Simulation summary

When interstitial Co in 3C-SiC [F-43m] (charge +1, 2 unpaired electrons, no free-carrier scattering) is calculated with HSE06 (partly with r²SCAN force constants) + T-matrix and Boltzmann transport (remark: the same calculation in r2SCAN missed its lab check on dopants that give free carriers; the defect's scattering is probably a little low; leaves out scattering by the defect's spin or reorientation; may not be converged in the phonon mesh; from a small supercell, whose images affect the defect strongly), the κL at 300 K with 1 × 10¹⁷ defects/cm³ is 537 W/(m K), the lattice thermal conductivity κL (300 K, 1e18 defects/cm³) is 511 W/(m K), the kL (300 K, defect conc. 1e19 cm⁻³) is 402 W/(m K) and the phonon thermal conductivity at 300 K and a defect density of 1 × 10²⁰ cm⁻³ is 215 W/(m K).

We ran PBEsol (partly with r²SCAN force constants) + T-matrix and Boltzmann transport on B on In's site in bixbyite In2O3 [Ia-3] (C2-symmetric In site, charge +2, B relaxed off the site, no free-carrier scattering, 1e20 defects/cm³) (remark: the same calculation in r2SCAN missed its lab check on dopants that give free carriers; the defect's scattering is probably a little low) and found that its phonon thermal conductivity at 300 K with mean free paths limited to 20 nm by boundary scattering is 2.93 W/(m K), its phonon thermal conductivity at 300 K with mean free paths limited to 100 nm by boundary scattering is 4.44 W/(m K) and its phonon thermal conductivity at 300 K with mean free paths limited to 1000 nm by boundary scattering is 7.15 W/(m K).

When Cr on the Ga site (Cr_Ga) in zincblende GaP [F-43m, #216] (net charge: -1, unpaired electrons: 4, free-carrier scattering omitted) is calculated with r²SCAN + T-matrix and Boltzmann transport (remark: this method missed its lab check on dopants that give free carriers; the defect's scattering is probably a little low; leaves out scattering by the defect's spin or reorientation; rough, as its electronic state depends on the k-points), the κL at 300 K with 1 × 10¹⁷ defects/cm³ is 101 W/(m K), the lattice thermal conductivity κL (300 K, 1e18 defects/cm³) is 87.0 W/(m K), the kL (300 K, defect conc. 1e19 cm⁻³) is 53.6 W/(m K), the phonon thermal conductivity at 300 K and a defect density of 1 × 10²⁰ cm⁻³ is 22.6 W/(m K) and the phonon heat conductivity for 1 × 10²¹ defects per cubic centimeter at 300 K is 7.32 W/(m K).

We ran r²SCAN + T-matrix and Boltzmann transport on a vacancy on O's site in ZnInGaO4 [R3m] (ordered model, (1 Ga + 3 In)-coordinated O site, charge +2, no free-carrier scattering, 1e20 defects/cm³) (remark: this method missed its lab check on dopants that give free carriers; the defect's scattering is probably a little low; the real, disordered material conducts heat much less well; a lower structure may have been missed; this charge state may not be the stable one) and found that its κL ∥ c at 300 K is 14.9 W/(m K).

When Cu on Zn's site in wurtzite ZnO [P63mc] (charge +1, 2 unpaired electrons, no free-carrier scattering, 1e20 defects/cm³) is calculated with PBEsol (partly with r²SCAN force constants) + T-matrix and Boltzmann transport (remark: the same calculation in r2SCAN missed its lab check on dopants that give free carriers; the defect's scattering is probably a little low; leaves out scattering by the defect's spin or reorientation; the change in the bonds probably reaches beyond the atoms calculated; from a small supercell, whose images affect the defect strongly; sensitive to a small gap between the defect's levels), the κL (⊥ c, 300 K) is 34.3 W/(m K) and the κL ∥ c at 300 K is 40.4 W/(m K).

We ran HSE06 (partly with r²SCAN force constants) + T-matrix and Boltzmann transport on interstitial Zn in β-Ga2O3 [C2/m] (charge +2, no free-carrier scattering, 1e20 defects/cm³, averaged over directions) (remark: the same calculation in r2SCAN missed its lab check on dopants that give free carriers; the defect's scattering is probably a little low) and found that its LTC at 300 K with the defect modelled as massless and altering only the interatomic force constants is 12.4 W/(m K).

We ran PBEsol (partly with r²SCAN force constants) + T-matrix and Boltzmann transport on Co in an interstitial position (Co_i) in diamond cubic Si [Fd-3m, #227] (defect charge +1, spin moment 2 μB, concentration 1·10²⁰ cm⁻³, neglecting scattering by free electrons and holes) (remark: the same calculation in r2SCAN missed its lab check on dopants that give free carriers; leaves out scattering by the defect's spin or reorientation; sensitive to a small gap between the defect's levels) and found that its LTC at 300 K with the defect modelled as massless and altering only the interatomic force constants is 109 W/(m K).

When substitutional Ru (Ru_C) in C [Fd-3m, #227] (defect charge +1, spin moment 1 μB, 1×10²⁰ defects per cm³, phonon-electron scattering not included) is calculated with r²SCAN + T-matrix and Boltzmann transport (remark: this method missed its lab check on dopants that give free carriers; leaves out scattering by the defect's spin or reorientation; rough, as its electronic state depends on the k-points; sensitive to a small gap between the defect's levels), the phonon thermal conductivity at 300 K with mean free paths limited to 20 nm by boundary scattering is 61.8 W/(m K), the phonon thermal conductivity at 300 K with mean free paths limited to 100 nm by boundary scattering is 163 W/(m K) and the phonon thermal conductivity at 300 K with mean free paths limited to 1000 nm by boundary scattering is 296 W/(m K).

We ran PBEsol (partly with r²SCAN force constants) + T-matrix and Boltzmann transport on As on the Mg site (As_Mg) in MgO [Fm-3m, #225] (charge 0, 1 unpaired e⁻, defect conc. 1E20/cm³) (remark: the same calculation in r2SCAN missed its lab check; leaves out scattering by the defect's spin or reorientation) and found that its phonon thermal conductivity at 300 K with mean free paths limited to 20 nm by boundary scattering is 15.8 W/(m K), its phonon thermal conductivity at 300 K with mean free paths limited to 100 nm by boundary scattering is 23.0 W/(m K) and its phonon thermal conductivity at 300 K with mean free paths limited to 1000 nm by boundary scattering is 29.2 W/(m K).

When Ga on Si's site in β-Si3N4 [P63/m] (neutral, 1 unpaired electron, 1e20 defects/cm³) is calculated with r²SCAN + T-matrix and Boltzmann transport (remark: this method missed its lab check; leaves out scattering by the defect's spin or reorientation; may not be converged in the phonon mesh; this method makes the pure crystal's conductivity far too high; sensitive to a small gap between the defect's levels), the κL (⊥ c, 300 K) is 64.2 W/(m K) and the κL ∥ c at 300 K is 115 W/(m K).

When Cd on the In site (Cd_In) in zincblende InAs [F-43m, #216] (-1 charge state, excluding phonon scattering by free carriers) is calculated with PBEsol (partly with r²SCAN force constants) + T-matrix and Boltzmann transport (remark: the same calculation in r2SCAN missed its lab check on dopants that give free carriers; the defect's scattering is probably a little low; the host's gap nearly or wholly closes in this functional), the κL at 300 K with 1 × 10¹⁷ defects/cm³ is 20.8 W/(m K), the lattice thermal conductivity κL (300 K, 1e18 defects/cm³) is 20.8 W/(m K), the kL (300 K, defect conc. 1e19 cm⁻³) is 20.3 W/(m K), the phonon thermal conductivity at 300 K and a defect density of 1 × 10²⁰ cm⁻³ is 17.6 W/(m K) and the phonon heat conductivity for 1 × 10²¹ defects per cubic centimeter at 300 K is 11.5 W/(m K).

When La on the Al site (La_Al) in cubic AlSb (neutral, off-site La, vacancy–interstitial-like, defect concentration 1×10²⁰ cm⁻³) is calculated with PBEsol (partly with r²SCAN force constants) + T-matrix and Boltzmann transport (remark: the same calculation in r2SCAN missed its lab check), the κL (300 K, defect mass perturbation only) is 23.7 W/(m K) and the κ_lat at 300 K with the defect modeled as a pure force-constant perturbation is 14.0 W/(m K).

We ran HSE06 (partly with r²SCAN force constants) + T-matrix and Boltzmann transport on B on the P site (B_P) in zincblende InP (charge state 0, 2 unpaired spins, defect concentration 1e20 cm⁻³) (remark: the same calculation in r2SCAN missed its lab check; leaves out scattering by the defect's spin or reorientation; rough, as its electronic state depends on the k-points) and found that its κL (300 K, defect mass perturbation only) is 67.4 W/(m K) and its κ_lat at 300 K with the defect modeled as a pure force-constant perturbation is 16.5 W/(m K).